First-principles data

## (010) Au5GaSc6 surface (space group No. 65), 21.4 Å film
r²SCAN+SOC results
remark: doubtful: it includes the strain energy of another functional's geometry
E_surf: 1.20 J m⁻²

## TaIrGe (space group F-43m), (110) surface, 6.3 Å film
PET-MAD-S 1.6 (machine-learned potential) results
E_surf: 2.38 J m⁻²

## (10-10) IrRu surface (space group No. 164), 4.7 Å film
PBEsol results
E_surf: 2.98 J m⁻²

## (111) NSc6Sn2 surface (space group No. 225), 5.1 Å film
HSE12 results
remark: doubtful: it includes the strain energy of another functional's geometry
E_surf: 1.09 J m⁻²